Simulation summary

Q: What does PBEsol give for InAlGa2Sb4 (Amm2, orthorhombic) (remark: without LO-TO splitting)?
A: The maximum zone-center phonon frequency (no LO-TO splitting) is 309 cm-1.

Q: What does r2SCAN give for B4N3P (Cm, monoclinic)?
A: The E_f is -0.7 eV per atom.

Task: estimate the HSE06 result for LaCuZnAl2 (I-4m2, tetragonal).
Answer: theoretical band gap 0.0 eV

Task: estimate the SevenNet-l3i5 (machine-learned potential) result for WMoIrCo (Pmmm, orthorhombic).
Answer: Voigt–Reuss–Hill shear modulus 93.35 GPa, Hill Young's modulus EH 253.0 GPa, Poisson's ratio (Voigt–Reuss–Hill average) 0.355, polycrystalline P-wave velocity 5.181 km s⁻¹, polycrystalline shear wave velocity 2.457 km s⁻¹ and Debye temperature derived from elastic moduli 339.4 K